First-principles data

CuF2 (P42/mnm)
functional: LAK
remark: not the ground state
calculated lowest direct band-gap energy E$_{dir}$: 0.920 eV